First-principles data

Ca4PdO6 [R-3c], N substituting for O, 1 in 24 by r2SCAN => net spin moment of the cell 1 μB, largest spin moment on one atom 0.667 μB